First-principles data

Formula & Theory & Remark & Result \\
\hline
Ca0.5Pb0.5TiO3/La0.5Y0.5Sc0.5In0.5O3 on KTaO3(001) & a dielectric-dependent hybrid + spin-orbit coupling & - & hole barrier from the first layer into the second 1.322 eV; computed first layer's gap 2.352 eV; computed second layer's gap 6.422 eV \\
ZnMgSe (Zn fraction 0.875)/Ge heterojunction, (110) orientation, at the in-plane lattice constant of Ge & HSE06 + spin-orbit coupling & - & hole barrier from the first layer into the second -1.652 eV; computed first layer's gap 2.425 eV; computed second layer's gap 0.716 eV \\
Mg$_{0.0625}$Cd$_{0.125}$Zn$_{0.8125}$O/MgZnO (Mg fraction 0.375) heterojunction, (0001) orientation, at the in-plane lattice constant of ZnO & HSE06 + spin-orbit coupling & this method failed a lab check: barrier for holes & hole barrier from the first layer into the second 0.357 eV \\
NaTaO3/PbGeO3 on LaAlO3(001) & a dielectric-dependent hybrid + spin-orbit coupling & - & hole barrier from the first layer into the second -1.384 eV; computed first layer's gap 4.474 eV; computed second layer's gap 0.870 eV \\
LaAl$_{0.25}$Sc$_{0.75}$O$_3$/K$_{0.5}$Ag$_{0.5}$TaO$_3$ heterojunction, (001) orientation, at the in-plane lattice constant of LaAl$_{0.25}$Sc$_{0.75}$O$_3$ & a dielectric-dependent hybrid + spin-orbit coupling & - & hole barrier from the first layer into the second -0.255 eV; computed first layer's gap 6.285 eV; computed second layer's gap 3.577 eV \\
GaAs$_{0.0625}$P$_{0.375}$Sb$_{0.5625}$/ZnCdS (Zn fraction 0.125) heterojunction, (110) orientation, at the in-plane lattice constant of InP & HSE06 + spin-orbit coupling & - & hole barrier from the first layer into the second 1.752 eV; computed first layer's gap 0.892 eV; computed second layer's gap 2.081 eV \\
GaAs0.6875P0.3125/Ge0.9375Sn0.0625 on GaAs(110) & HSE06 + spin-orbit coupling & - & hole barrier from the first layer into the second -0.813 eV; computed first layer's gap 1.505 eV; computed second layer's gap 0.483 eV \\
BaTiO3/Sr0.5Pb0.5Sn0.75Ti0.25O3 on Sr0.5Pb0.5Sn0.75Ti0.25O3(001) & a dielectric-dependent hybrid + spin-orbit coupling & - & hole barrier from the first layer into the second -0.379 eV; computed first layer's gap 3.144 eV; computed second layer's gap 3.965 eV \\